When the reaction HBr(g) → Br(surface) + 1/2 H2(g) on ZrN (100) surface, bare before adsorption, with 7.2 × 10¹⁴ Br atoms/cm² adsorbed (0.84 nm² cell) is calculated with RPBE//r²SCAN+rVV10 (remark: not checked against measurements), the mean reaction energy (from zero up to this coverage) is -1.42 eV.
When the reaction H(surface) + HCl(g) → Cl(surface) + H2(g) on 4H-SiC(000-1)–H (one H per topmost C) after Cl substitution at 3.1 sites per nm² (0.98 nm² cell) is calculated with RPBE//r²SCAN+rVV10 (remark: r2SCAN+rVV10 missed its lab check on metals; on the hexagonally stacked one of this polytype's two terraces), the mean reaction energy (from zero up to this coverage) is 0.99 eV and the mean reaction energy (from 1.0 per nm² up to this coverage) is 1.01 eV.
When the reaction NH2(surface) + 1/2 Br2(g) → Br(surface) + 1/2 N2(g) + H2(g) on AlN(10-10) with one NH2 on each top Al and one H on each top N, after 2.2 NH2 per nm² are replaced by Br (0.93 nm² cell) is calculated with r²SCAN+rVV10 (remark: not checked against measurements), the mean reaction energy (from zero up to this coverage) is -0.47 eV.
When the reaction 1/2 H2(g) → H(surface) on initially bare GaN(10-10), after adsorbing 12.2 H per nm² (0.99 nm² cell) is calculated with rev-vdW-DF2//r²SCAN+rVV10 (remark: not checked against measurements), the mean reaction energy (from zero up to this coverage) is -0.86 eV and the mean reaction energy (from 8.1 per nm² up to this coverage) is -0.80 eV.
When the reaction OH(surface) + 1/2 Cl2(g) → Cl(surface) + 1/2 O2(g) + 1/2 H2(g) on OH-covered Si(111), one OH per surface Si, after OH→Cl exchange of 5.2 groups per nm² (1.15 nm² cell) is calculated with HSE06//r²SCAN+rVV10 (remark: r2SCAN+rVV10 missed its lab check on metals), the mean reaction energy (from zero up to this coverage) is 1.51 eV.
When the reaction H2O(g) → O(surface) + H2(g) on initially bare Nb(110), after adsorbing 4.3 O per nm² (0.92 nm² cell) is calculated with r²SCAN+rVV10 (remark: this method missed its lab check), the mean reaction energy (from zero up to this coverage) is -2.76 eV.
When the reaction O(surface) + 2 HCl(g) → 2 Cl(surface) + H2O(g) on tetragonal SrTiO3(001) with TiO2 termination, initially bare, after exchange of 5.0 O/nm², each for 2 Cl (1.21 nm² cell) is calculated with r²SCAN+rVV10 (remark: not checked against measurements; a rebuilt layer, which a real surface needn't reach), the mean reaction energy (from zero up to this coverage) is -1.55 eV and the mean reaction energy (from 2.5 per nm² up to this coverage) is -1.19 eV.
We ran RPBE//r²SCAN+rVV10 on the reaction HF(g) → HF(surface, split or whole) on fluorinated anatase TiO2(101), with 5.2 terminal F and 5.2 bridging F per nm², after adsorbing 6.9 HF per nm² (1.16 nm² cell) (remark: not checked against measurements; a rebuilt layer, which a real surface needn't reach) and found that its mean reaction energy (from zero up to this coverage) is -0.51 eV and its mean reaction energy (from 5.2 per nm² up to this coverage) is -0.17 eV.
We ran RPBE//r²SCAN+rVV10 on the reaction O(surface) + 2 HF(g) → 2 F(surface) + H2O(g) on fluorinated ZnO(10-10) (wurtzite, rearranged, with F) following O → 2 F substitution at 3.0 sites/nm² (1.34 nm² cell) (remark: not checked against measurements; a rebuilt layer, which a real surface needn't reach) and found that its mean reaction energy (from zero up to this coverage) is -0.27 eV and its mean reaction energy (from 2.2 per nm² up to this coverage) is -0.81 eV.
When the reaction 1/2 H2(g) → H(surface) on initially bare InP(110), after adsorbing 10.9 H per nm² (1.47 nm² cell) is calculated with RPA@PBEsol//r²SCAN+rVV10 (remark: r2SCAN+rVV10 missed its lab check on metals; a rebuilt layer, which a real surface needn't reach), the mean reaction energy (from zero up to this coverage) is -0.02 eV.
When the reaction HBr(g) → HBr(surface, split or whole) on initially bare a-Al2O3 with 0.9 HBr adsorbed per nm² (1.11 nm² cell) is calculated with rev-vdW-DF2//r²SCAN+rVV10 (remark: not checked against measurements; a rebuilt layer, which a real surface needn't reach; one patch of a glass that a learned potential made), the mean reaction energy (from zero up to this coverage) is -2.41 eV.
We ran RPBE//r²SCAN+rVV10 on the reaction N(surface) + 3 HCl(g) → 3 Cl(surface) + NH3(g) on initially bare cubic TaN(100), after replacing 2.6 N per nm² by 3 Cl each (0.77 nm² cell) (remark: not checked against measurements; r2SCAN+rVV10's magnetism here may be an artefact; the starting surface has a lower form) and found that its mean reaction energy (from zero up to this coverage) is -3.17 eV and its mean reaction energy (from 1.3 per nm² up to this coverage) is -2.76 eV.
We ran RPBE//r²SCAN+rVV10 on the reaction O(surface) + 2 HCl(g) → 2 Cl(surface) + H2O(g) on (001) surface of monoclinic WO3, bare at first, after ligand exchange of 2.8 O per nm² at a ratio of 2 Cl per O (1.08 nm² cell) (remark: not checked against measurements) and found that its mean reaction energy (from zero up to this coverage) is 0.40 eV and its mean reaction energy (from 1.8 per nm² up to this coverage) is 0.44 eV.
When the reaction F(g) → F(surface) on clean Pd(111) surface after uptake of 11.4 F atoms/nm² (0.79 nm² cell) is calculated with rev-vdW-DF2//r²SCAN+rVV10 (remark: r2SCAN+rVV10 missed its lab check; a rebuilt layer, which a real surface needn't reach; its electronic state is in doubt; r2SCAN+rVV10's magnetism here may be an artefact), the mean reaction energy (from zero up to this coverage) is -3.15 eV.
When the reaction H(surface) + HF(g) → F(surface) + H2(g) on (2×1) Ge(100) with H on every dimer atom, one each, after 6.3 nm⁻² of the H is displaced by F (1.28 nm² cell) is calculated with (RPA+rSE)@PBEsol//r²SCAN+rVV10 (remark: r2SCAN+rVV10 missed its lab check on metals), the mean reaction energy (from zero up to this coverage) is -0.48 eV.
When the reaction H2S(g) → S(surface) + H2(g) on clean Ir(100) surface after uptake of 3.4 S atoms/nm² (1.18 nm² cell) is calculated with RPBE//r²SCAN+rVV10 (remark: r2SCAN+rVV10 missed its lab check), the mean reaction energy (from zero up to this coverage) is -2.26 eV.